r2SCAN+rVV10 gives triclinic C10H14CuN4O12 in P-1 an elastic constant C11 of 48.2 GPa, an elastic constant C12 of 25.4 GPa, an elastic constant C13 of 27.4 GPa, an elastic constant C22 of 27.5 GPa, an elastic constant C23 of 17.5 GPa and an elastic constant C33 of 81.5 GPa.
r2SCAN gives monoclinic La2BiO5 (lanthanum bismuth oxide) in C2 an elastic constant C11 of 186 GPa, an elastic constant C12 of 58.3 GPa, an elastic constant C13 of 56.8 GPa, an elastic constant C22 of 128 GPa, an elastic constant C23 of 56.8 GPa and an elastic constant C33 of 197 GPa.
r2SCAN gives monoclinic Sr2GaSi (strontium gallium silicide) in P2_1/m an elastic constant C46 of 4.0 GPa.
r2SCAN+U predicts that triclinic La2MnFeO6 (lanthanum manganese iron oxide) in P-1 has an elastic constant C11 of 249 GPa, an elastic constant C12 of 133 GPa, an elastic constant C13 of 127 GPa, an elastic constant C22 of 239 GPa, an elastic constant C23 of 126 GPa and an elastic constant C33 of 277 GPa.
r2SCAN gives SrCuP in P63/mmc an elastic constant C11 of 166 GPa, an elastic constant C12 of 35.7 GPa, an elastic constant C13 of 36.7 GPa, an elastic constant C33 of 111 GPa and an elastic constant C44 of 44.4 GPa.
r2SCAN predicts that orthorhombic SrY2MnN4 (strontium yttrium manganese nitride) in Cmcm has an elastic constant C44 of 52.7 GPa, an elastic constant C55 of 86.4 GPa and an elastic constant C66 of 66.2 GPa.
r2SCAN+rVV10 gives monoclinic Ac2NpN2Te2 in C2/m an elastic constant C11 of 149 GPa, an elastic constant C12 of 35.3 GPa, an elastic constant C13 of 35.6 GPa, an elastic constant C22 of 111 GPa, an elastic constant C23 of 46.9 GPa and an elastic constant C33 of 96.8 GPa.
r2SCAN predicts that FeCo2Pd6 in C2/m has an elastic constant C44 of 96.2 GPa, an elastic constant C55 of 63.1 GPa, an elastic constant C66 of 76.2 GPa, an elastic constant C15 of 30.5 GPa, an elastic constant C25 of 9.3 GPa and an elastic constant C35 of -33.0 GPa.
r2SCAN predicts that hexagonal Ca3AgGa3Ge2 (calcium silver gallium germanide) in P-62m has an elastic constant C11 of 104 GPa, an elastic constant C12 of 36.7 GPa, an elastic constant C13 of 31.2 GPa, an elastic constant C33 of 134 GPa and an elastic constant C44 of 51.8 GPa.
r2SCAN predicts that hexagonal Nb4ZnGeC2 in P-6m2 has an elastic constant C11 of 292 GPa, an elastic constant C12 of 112 GPa, an elastic constant C13 of 142 GPa, an elastic constant C33 of 246 GPa and an elastic constant C44 of 125 GPa.
r2SCAN+U predicts that triclinic CaNi2(P2O7)2 in P1 has an elastic constant C44 of 37.5 GPa, an elastic constant C55 of 37.2 GPa, an elastic constant C66 of 34.4 GPa, an elastic constant C14 of 4.7 GPa, an elastic constant C15 of 3.0 GPa and an elastic constant C16 of 1.5 GPa.
r2SCAN predicts that Mo2FeB2 in P4/mbm has an elastic constant C11 of 470 GPa, an elastic constant C12 of 188 GPa, an elastic constant C13 of 190 GPa, an elastic constant C33 of 516 GPa, an elastic constant C44 of 237 GPa and an elastic constant C66 of 187 GPa.
r2SCAN+rVV10 predicts that monoclinic BiTeSe4 in P2/m has an elastic constant C11 of 41.0 GPa, an elastic constant C12 of 25.3 GPa, an elastic constant C13 of 23.9 GPa, an elastic constant C22 of 73.7 GPa, an elastic constant C23 of 26.9 GPa and an elastic constant C33 of 71.6 GPa.
r2SCAN+rVV10 predicts that trigonal Sr-Ca-Ag-Bi compound SrCaAg2Bi2 in P3m1 has an elastic constant C11 of 100 GPa, an elastic constant C12 of 47.3 GPa, an elastic constant C13 of 25.9 GPa, an elastic constant C33 of 52.7 GPa, an elastic constant C44 of 30.3 GPa and an elastic constant C14 of 2.6 GPa.
r2SCAN predicts that triclinic Ca4HfN4 (calcium hafnium nitride) in P-1 has an elastic constant C45 of 10.0 GPa, an elastic constant C46 of 2.0 GPa and an elastic constant C56 of -0.8 GPa.
r2SCAN+rVV10 gives La4BiSbTe2 in P2/m an elastic constant C44 of 50.1 GPa, an elastic constant C55 of 49.3 GPa, an elastic constant C66 of 33.4 GPa, an elastic constant C15 of -23.2 GPa, an elastic constant C25 of 22.5 GPa and an elastic constant C35 of -0.3 GPa.
r2SCAN gives orthorhombic Mg-Rh-In compound Mg3Rh3In2 in Pmmm an elastic constant C44 of 73.6 GPa, an elastic constant C55 of 82.3 GPa and an elastic constant C66 of 60.4 GPa.
r2SCAN gives triclinic Na2Cu2Si4O11 in P-1 an elastic constant C44 of 23.6 GPa, an elastic constant C55 of 34.6 GPa, an elastic constant C66 of 50.6 GPa, an elastic constant C14 of 12.9 GPa, an elastic constant C15 of -25.5 GPa and an elastic constant C16 of -3.6 GPa.
r2SCAN gives MgRhSi in Pnma an elastic constant C44 of 52.8 GPa, an elastic constant C55 of 60.6 GPa and an elastic constant C66 of 50.1 GPa.
r2SCAN gives C14 Laves phase KAu2 an elastic constant C11 of 108 GPa, an elastic constant C12 of 49.2 GPa, an elastic constant C13 of 42.3 GPa, an elastic constant C33 of 84.3 GPa and an elastic constant C44 of 20.8 GPa.
r2SCAN predicts that beta-Cu2V2O7 in C2/c has an elastic constant C44 of 59.3 GPa, an elastic constant C55 of 37.7 GPa, an elastic constant C66 of 17.6 GPa, an elastic constant C15 of -4.1 GPa, an elastic constant C25 of -12.9 GPa and an elastic constant C35 of -40.8 GPa.
r2SCAN+rVV10 predicts that monoclinic BiTe2 (bismuth telluride) in C2/m has an elastic constant C44 of 4.5 GPa, an elastic constant C55 of 12.4 GPa, an elastic constant C66 of 16.5 GPa, an elastic constant C15 of 2.0 GPa, an elastic constant C25 of -1.3 GPa and an elastic constant C35 of 3.2 GPa.
r2SCAN gives β-CeIr2Si2 an elastic constant C11 of 276 GPa, an elastic constant C12 of 116 GPa, an elastic constant C13 of 130 GPa, an elastic constant C33 of 292 GPa, an elastic constant C44 of 85.6 GPa and an elastic constant C66 of 76.6 GPa.
r2SCAN gives G-La2Si2O7 in P2_1/c an elastic constant C11 of 131 GPa, an elastic constant C12 of 51.1 GPa, an elastic constant C13 of 50.7 GPa, an elastic constant C22 of 154 GPa, an elastic constant C23 of 76.4 GPa and an elastic constant C33 of 167 GPa.